DFT results

Ga3MgO (Pm-3m, cubic); MACE-MPA-0 (machine-learned potential) (remark: doubtful: the cell is unstable against strain in DFT); longitudinal sound speed in the polycrystalline material 4.035 km s⁻¹; transverse sound velocity vt of the polycrystalline aggregate 1.607 km s⁻¹; elastic-constant Debye temperature TD 211.2 K
BiAg3Se4 (P-43m, cubic); PET-OMAD-S (machine-learned potential); longitudinal sound speed in the polycrystalline material 3.102 km s⁻¹; transverse sound velocity vt of the polycrystalline aggregate 1.053 km s⁻¹; elastic-constant Debye temperature TD 118.4 K
KRbAuBr3Cl (Pm); PBEsol; longitudinal sound speed in the polycrystalline material 2.238 km s⁻¹; transverse sound velocity vt of the polycrystalline aggregate 1.261 km s⁻¹; elastic-constant Debye temperature TD 129.4 K
TaVMg2N4 (P2/m, monoclinic); PBEsol; longitudinal sound speed in the polycrystalline material 7.676 km s⁻¹; transverse sound velocity vt of the polycrystalline aggregate 4.691 km s⁻¹; elastic-constant Debye temperature TD 721.3 K
PbSn3Mo2 (Fmm2, orthorhombic); PBEsol; longitudinal sound speed in the polycrystalline material 4.775 km s⁻¹; transverse sound velocity vt of the polycrystalline aggregate 2.796 km s⁻¹; elastic-constant Debye temperature TD 335.7 K
GaIn5AsP3Sb2 (P1, triclinic); PBEsol; longitudinal sound speed in the polycrystalline material 4.179 km s⁻¹; transverse sound velocity vt of the polycrystalline aggregate 2.246 km s⁻¹; elastic-constant Debye temperature TD 246.8 K
B4As3P (Cm, monoclinic); PBEsol; longitudinal sound speed in the polycrystalline material 8.344 km s⁻¹; transverse sound velocity vt of the polycrystalline aggregate 5.369 km s⁻¹; elastic-constant Debye temperature TD 744.9 K
Cd3Be2STe4 (Imm2, orthorhombic); HSE12s; longitudinal sound speed in the polycrystalline material 3.867 km s⁻¹; transverse sound velocity vt of the polycrystalline aggregate 2.086 km s⁻¹; elastic-constant Debye temperature TD 230.1 K
AlGa2In2As3P2 (Cm, monoclinic); MACE-MPA-0+D3(BJ) (machine-learned potential); longitudinal sound speed in the polycrystalline material 4.991 km s⁻¹; transverse sound velocity vt of the polycrystalline aggregate 2.617 km s⁻¹; elastic-constant Debye temperature TD 302.7 K
ordered Sr0.5Ca1.5Bi3 (C2, monoclinic); r2SCAN; longitudinal sound speed in the polycrystalline material 2.897 km s⁻¹; transverse sound velocity vt of the polycrystalline aggregate 1.479 km s⁻¹; elastic-constant Debye temperature TD 153.4 K
BaCo2O6 (P-31m); PBEsol; longitudinal sound speed in the polycrystalline material 5.678 km s⁻¹; transverse sound velocity vt of the polycrystalline aggregate 2.845 km s⁻¹; elastic-constant Debye temperature TD 404.0 K
Ta4NbTiC6 (C2/m, monoclinic); PBEsol; longitudinal sound speed in the polycrystalline material 7.237 km s⁻¹; transverse sound velocity vt of the polycrystalline aggregate 4.339 km s⁻¹; elastic-constant Debye temperature TD 646.7 K
MgY3C (Pm-3m); MACE-MPA-0 (machine-learned potential); longitudinal sound speed in the polycrystalline material 5.322 km s⁻¹; transverse sound velocity vt of the polycrystalline aggregate 3.072 km s⁻¹; elastic-constant Debye temperature TD 349.5 K
Au2Rb2Se3S (Amm2, orthorhombic); PBEsol; longitudinal sound speed in the polycrystalline material 2.518 km s⁻¹; transverse sound velocity vt of the polycrystalline aggregate 1.382 km s⁻¹; elastic-constant Debye temperature TD 150.6 K
Li3RbCsI5 (Cm, monoclinic); r2SCAN; longitudinal sound speed in the polycrystalline material 2.356 km s⁻¹; transverse sound velocity vt of the polycrystalline aggregate 1.312 km s⁻¹; elastic-constant Debye temperature TD 129.1 K
Mo3CrTi2 (R-3m, rhombohedral); PBEsol; longitudinal sound speed in the polycrystalline material 6.208 km s⁻¹; transverse sound velocity vt of the polycrystalline aggregate 2.959 km s⁻¹; elastic-constant Debye temperature TD 396.8 K